r²SCAN gives an ordered alloy formed by replacing 1 out of every 16 Si atoms with Ti in Si (silicon) in No. 227 (neutral Si15Ti supercell, space group F-43m) (remark: good to about 1 Å³) a volume change per Ti atom relative to the pure host of 9.5 Å^3.